Calculated properties

When GaAsSiS (space group P3m1) is calculated with rev-vdW-DF2, the single-crystal elastic constant C13 is 14.12 GPa, the single-crystal elastic constant C33 is 28.38 GPa, the single-crystal elastic constant C44 is 10.27 GPa and the ν (Hill average) is 0.236. When Zn4SeTe3 (space group R3m) is calculated with LDA, the single-crystal elastic constant C13 is 34.28 GPa, the single-crystal elastic constant C33 is 107.4 GPa, the single-crystal elastic constant C44 is 23.72 GPa, the ν (Hill average) is 0.299, the polycrystalline P-wave velocity is 4.038 km/s and the polycrystalline shear wave velocity is 2.164 km/s. When CaPbTe2 (space group P4/mmm) is calculated with PBEsol, the single-crystal elastic constant C13 is 10.11 GPa, the single-crystal elastic constant C33 is 111.2 GPa, the single-crystal elastic constant C44 is 13.27 GPa, the ν (Hill average) is 0.264, the polycrystalline P-wave velocity is 3.433 km/s and the polycrystalline shear wave velocity is 1.944 km/s. When Ti2Nb3N5 (space group P-6m2) is calculated with PBEsol, the single-crystal elastic constant C13 is 119.2 GPa, the single-crystal elastic constant C33 is 781.5 GPa, the single-crystal elastic constant C44 is 159.3 GPa, the largest local magnetic moment (spin contribution) is 0.194 μ_B, the ν (Hill average) is 0.242 and the polycrystalline P-wave velocity is 8.818 km/s. When trigonal potassium hexahydridosilicate is calculated with PBEsol, the single-crystal elastic constant C13 is 7.62 GPa, the single-crystal elastic constant C33 is 30.07 GPa, the single-crystal elastic constant C44 is 10.65 GPa, the ν (Hill average) is 0.219, the polycrystalline P-wave velocity is 4.799 km/s and the polycrystalline shear wave velocity is 2.878 km/s. We ran PBEsol on HgZn7S4Se4 (space group P3m1) and found that its single-crystal elastic constant C13 is 42.90 GPa, its single-crystal elastic constant C33 is 129.7 GPa, its single-crystal elastic constant C44 is 23.63 GPa, its ν (Hill average) is 0.320, its polycrystalline P-wave velocity is 4.444 km/s and its polycrystalline shear wave velocity is 2.289 km/s. We ran PBEsol on AgZn2GaS4 (space group I-42m) and found that its single-crystal elastic constant C13 is 64.62 GPa, its single-crystal elastic constant C33 is 96.89 GPa, its single-crystal elastic constant C44 is 38.35 GPa, its ν (Hill average) is 0.335, its polycrystalline P-wave velocity is 5.022 km/s and its polycrystalline shear wave velocity is 2.499 km/s. When W2IrRu (space group P4/mmm) is calculated with r²SCAN, the single-crystal elastic constant C13 is 251.3 GPa, the single-crystal elastic constant C33 is 535.7 GPa, the single-crystal elastic constant C44 is 198.5 GPa, the ν (Hill average) is 0.291, the polycrystalline P-wave velocity is 5.537 km/s and the polycrystalline shear wave velocity is 3.008 km/s. We ran PBEsol on RbLi2ScAs2 (space group P-3m1) and found that its single-crystal elastic constant C13 is 18.81 GPa, its single-crystal elastic constant C33 is 50.32 GPa, its single-crystal elastic constant C44 is 18.27 GPa, its ν (Hill average) is 0.224, its polycrystalline P-wave velocity is 4.293 km/s and its polycrystalline shear wave velocity is 2.561 km/s. We ran HSE06 on Ti2MoAl (space group P4/mmm) and found that its single-crystal elastic constant C13 is 94.93 GPa, its single-crystal elastic constant C33 is 223.6 GPa, its single-crystal elastic constant C44 is 44.14 GPa, its ν (Hill average) is 0.322, its polycrystalline P-wave velocity is 6.338 km/s and its polycrystalline shear wave velocity is 3.247 km/s. When MgPd2Ga (space group P4/mmm) is calculated with PBEsol, the single-crystal elastic constant C13 is 128.6 GPa, the single-crystal elastic constant C33 is 148.0 GPa, the single-crystal elastic constant C44 is 70.69 GPa, the ν (Hill average) is 0.368, the polycrystalline P-wave velocity is 4.671 km/s and the polycrystalline shear wave velocity is 2.134 km/s. We ran HSE06 on LaPd2Al (space group R-3m) and found that its single-crystal elastic constant C13 is 61.72 GPa, its single-crystal elastic constant C33 is 114.7 GPa, its single-crystal elastic constant C44 is 24.77 GPa, its ν (Hill average) is 0.343, its polycrystalline P-wave velocity is 4.135 km/s and its polycrystalline shear wave velocity is 2.020 km/s. We ran PBEsol on Zr2TiVN4 (space group I4/mmm) (remark: not the ground state) and found that its single-crystal elastic constant C13 is 107.6 GPa, its single-crystal elastic constant C33 is 611.6 GPa, its single-crystal elastic constant C44 is 127.3 GPa, its largest local magnetic moment (spin contribution) is 1.056 μ_B, its ν (Hill average) is 0.241 and its polycrystalline P-wave velocity is 8.488 km/s. When GaB2N2P (space group I-4m2) is calculated with vdW-DF2, the single-crystal elastic constant C13 is 101.1 GPa, the single-crystal elastic constant C33 is 373.4 GPa, the single-crystal elastic constant C44 is 55.47 GPa, the ν (Hill average) is 0.271, the empirical-model Hv is 14.64 GPa and the polycrystalline P-wave velocity is 8.715 km/s. We ran PBEsol on NbRh2Zn (space group I4/mmm) and found that its single-crystal elastic constant C13 is 206.2 GPa, its single-crystal elastic constant C33 is 310.8 GPa, its single-crystal elastic constant C44 is 107.0 GPa, its ν (Hill average) is 0.341, its polycrystalline P-wave velocity is 5.690 km/s and its polycrystalline shear wave velocity is 2.797 km/s. When Cs2MnI5Br (space group I4mm) is calculated with PBEsol, the single-crystal elastic constant C13 is 9.02 GPa, the single-crystal elastic constant C33 is 16.81 GPa, the single-crystal elastic constant C44 is 7.68 GPa, the largest local magnetic moment (spin contribution) is 3.161 μ_B, the ν (Hill average) is 0.282 and the polycrystalline P-wave velocity is 1.946 km/s.